Simulation summary

Fr2TlF5 (space group P4/mmm) / r2SCAN / energy above the convex hull: 0.0 meV per atom / ρ_calc: 6.04 g/cm^3 / ΔEf with SOC: -2.499 eV atom⁻¹